Formula; Functional; Remark; Result
Si0.69Y0.17La0.14O0.83N0.68 glass; r2SCAN+rVV10; a learned potential made the glass; "density (d) 3.912 g cm⁻³; Young's modulus of elasticity 122 GPa; average cation coordination number 4.80; average bond length 2.018 Å; per-atom formation energy -2.36 eV per atom"
glassy Ca56La24Zr20 (at.%); r2SCAN meta-GGA; a learned potential made the glass; "density (d) 3.257 g cm⁻³; average CN 12.2; average bond length 3.750 Å; per-atom formation energy 0.168 eV per atom"
amorphous Hf62La38 oxide; r2SCAN+rVV10; a learned potential made the glass; "density (d) 8.075 g cm⁻³; Young's modulus of elasticity 109 GPa; average cation coordination number 6.46; average bond length 2.261 Å; per-atom formation energy -3.76 eV per atom"
Ge40Te10Se5S45 glass (at.%); r2SCAN+rVV10; a learned potential made the glass; "density (d) 3.683 g cm⁻³; Young's modulus of elasticity 23.5 GPa; average CN 2.75; average bond length 2.349 Å; per-atom formation energy -0.187 eV per atom"
amorphous Si65Mg35 oxynitride with 50% N; r2SCAN+rVV10; a learned potential made the glass; "density (d) 2.866 g cm⁻³; Young's modulus of elasticity 155 GPa; average cation coordination number 4.28; average bond length 1.851 Å; per-atom formation energy -2.02 eV per atom"
Ta2O5–Al2O3 glass (83 mol% Ta2O5, 17 mol% Al2O3); r2SCAN+rVV10; a learned potential made the glass; "density (d) 6.959 g cm⁻³; Young's modulus of elasticity 87.1 GPa; average cation coordination number 5.40; average bond length 1.931 Å; per-atom formation energy -3.04 eV per atom"
As5Se95 glass (at.%); r2SCAN+rVV10; a learned potential made the glass; "density (d) 4.213 g cm⁻³; Young's modulus of elasticity 11.5 GPa; average CN 2.04; average bond length 2.365 Å; per-atom formation energy 0.0782 eV per atom"
Al2O3–Y2O3–SiO2–Sc2O3 glass (34.2 mol% Al2O3, 21.9 mol% Y2O3, 31.2 mol% SiO2, 12.7 mol% Sc2O3); a learned potential; -; "mass per unit volume 3.605 g cm⁻³; number density (ρ_N) 78.76 atoms/nm³; average cation coordination number 5.109"
Si0.5Ca0.29B0.21O1.31N0.2 glass; r2SCAN+rVV10; a learned potential made the glass; "density (d) 2.605 g cm⁻³; Young's modulus of elasticity 74.2 GPa; average cation coordination number 4.44; average bond length 1.927 Å; per-atom formation energy -2.76 eV per atom"
amorphous Si56B38Ca6 oxide; r2SCAN+rVV10; a learned potential made the glass; "density (d) 2.168 g cm⁻³; Young's modulus of elasticity 47.0 GPa; average cation coordination number 3.75; average bond length 1.615 Å; per-atom formation energy -2.83 eV per atom"
SiO2–Al2O3–P2O5 glass (82.4 mol% SiO2, 8.8 mol% Al2O3, 8.8 mol% P2O5); r2SCAN+rVV10; a learned potential made the glass; "density (d) 2.244 g cm⁻³; Young's modulus of elasticity 64.8 GPa; average cation coordination number 4.03; average bond length 1.626 Å; per-atom formation energy -2.89 eV per atom"
ZnO–GeO2–SiO2–In2O3 glass (43.8 mol% ZnO, 31.2 mol% GeO2, 20.8 mol% SiO2, 4.2 mol% In2O3); r2SCAN+rVV10; a learned potential made the glass; "density (d) 4.514 g cm⁻³; Young's modulus of elasticity 74.7 GPa; average cation coordination number 4.35; average bond length 1.879 Å; per-atom formation energy -1.97 eV per atom"
Al2O3–SiO2–Y2O3–B2O3 glass (39.1 mol% Al2O3, 43.8 mol% SiO2, 9.4 mol% Y2O3, 7.8 mol% B2O3); r2SCAN+rVV10; a learned potential made the glass; "density (d) 3.082 g cm⁻³; Young's modulus of elasticity 104 GPa; average cation coordination number 4.44; average bond length 1.823 Å; per-atom formation energy -3.14 eV per atom"
La2O3–Nb2O5 glass (63 mol% La2O3, 37 mol% Nb2O5); r2SCAN+rVV10; a learned potential made the glass; "density (d) 5.752 g cm⁻³; Young's modulus of elasticity 82.2 GPa; average cation coordination number 6.65; average bond length 2.335 Å; per-atom formation energy -3.46 eV per atom"
Ge8Sb35Se57 glass (at.%); r2SCAN+rVV10; a learned potential made the glass; "density (d) 5.105 g cm⁻³; Young's modulus of elasticity 20.4 GPa; average CN 2.58; average bond length 2.602 Å; per-atom formation energy -0.169 eV per atom"
Te60Ge20Se20 glass; r2SCAN+rVV10; a learned potential made the glass; "density (d) 5.150 g cm⁻³; Young's modulus of elasticity 18.1 GPa; average CN 2.47; average bond length 2.614 Å; per-atom formation energy 0.00374 eV per atom"
SiO0.78N0.81 glass; r2SCAN+rVV10; a learned potential made the glass; "density (d) 2.740 g cm⁻³; Young's modulus of elasticity 157 GPa; average cation coordination number 3.99; average bond length 1.694 Å; per-atom formation energy -1.85 eV per atom"
SiO2–B2O3 glass (78.8 mol% SiO2, 21.2 mol% B2O3); r2SCAN+rVV10; a learned potential made the glass; "density (d) 2.078 g cm⁻³; Young's modulus of elasticity 44.0 GPa; average cation coordination number 3.65; average bond length 1.546 Å; per-atom formation energy -2.83 eV per atom"
La2O3–SiO2–Al2O3 glass (53.3 mol% La2O3, 36.1 mol% SiO2, 10.7 mol% Al2O3); a learned potential; -; "mass per unit volume 5.191 g cm⁻³; number density (ρ_N) 64.91 atoms/nm³; average cation coordination number 6.001"
amorphous Fe65P20Co15; r2SCAN meta-GGA; a learned potential made the glass; "density (d) 7.293 g cm⁻³; average CN 12.2; average bond length 2.553 Å; per-atom formation energy -0.122 eV per atom"
Ge23Si17Se60 glass (at.%); r2SCAN+rVV10; a learned potential made the glass; "density (d) 4.019 g cm⁻³; Young's modulus of elasticity 20.1 GPa; average CN 2.77; average bond length 2.403 Å; per-atom formation energy -0.279 eV per atom"
Ge18As5Te40S37 glass (at.%); r2SCAN+rVV10; a learned potential made the glass; "density (d) 4.240 g cm⁻³; Young's modulus of elasticity 17.5 GPa; average CN 2.44; average bond length 2.444 Å; per-atom formation energy -0.0914 eV per atom"
amorphous Fe56B27C9Mo8; r2SCAN meta-GGA; a learned potential made the glass; "density (d) 7.257 g cm⁻³; average CN 11.4; average bond length 2.401 Å; per-atom formation energy 0.0602 eV per atom"
SiO2–B2O3–P2O5 glass (67.5 mol% SiO2, 25.8 mol% B2O3, 6.6 mol% P2O5); r2SCAN+rVV10; a learned potential made the glass; "density (d) 2.129 g cm⁻³; Young's modulus of elasticity 44.5 GPa; average cation coordination number 3.65; average bond length 1.528 Å; per-atom formation energy -2.73 eV per atom"